DFT results

When the (110) ordered ZnSn0.5Ge0.5P2 surface (space group I-4) is calculated with DFT-r2SCAN, the γ_surf is 0.8 J/m2.